Ge1 O3 Sn1 [R$\bar{3}$] / LAK (remark: doubtful: it includes the strain energy of another functional's geometry) / enthalpy of formation: -1.60 eV per atom
Hf10Zn4AlGa [Cmmm] / OFR2 (remark: doubtful: it includes the strain energy of another functional's geometry) / enthalpy of formation: -0.21 eV per atom
As1 I1 Te1 [P2$_1$/m] / MACE-MPA-0+D3(BJ) (machine-learned potential) / enthalpy of formation: -0.29 eV per atom
Au1 Ni3 Zn2 [P4/mmm] / DFT (r2SCAN) / enthalpy of formation: -0.13 eV per atom
As4 Ga1 In6 P3 [R3m] / DFT (LDA) (remark: doubtful: it includes the strain energy of another functional's geometry) / enthalpy of formation: -0.22 eV per atom
Hf1 S2 Se10 Zr5 [P1] / vdW-DF-cx (remark: doubtful: it includes the strain energy of another functional's geometry) / enthalpy of formation: -1.49 eV per atom
Co2PdNi6 [C2/m] / DFT (PBEsol) / enthalpy of formation: 0.02 eV per atom
PdCd [P4/mmm] / DFT (r2SCAN) / enthalpy of formation: -0.44 eV per atom